First-principles data

MgScRhO4 (Imma)
functional: r²SCAN
K0: 167 GPa

La5Pb3S (P63/mcm, hexagonal)
functional: r²SCAN
K0: 55 GPa

C22H18CuLu2N2O18 (P-1)
functional: r2SCAN+rVV10
K0: 22 GPa

HfTi2Zn3 (P4/mmm, tetragonal)
functional: r²SCAN
K0: 119 GPa

TiCoZn (P4mm, tetragonal)
functional: r²SCAN
K0: 132 GPa

RbNdSe2 (R-3m, rhombohedral)
functional: r2SCAN+rVV10
K0: 39 GPa

Y2Pd4InAl (P-3m1, trigonal)
functional: r²SCAN
K0: 111 GPa

AmOCl (P4/nmm)
functional: r²SCAN
K0: 77 GPa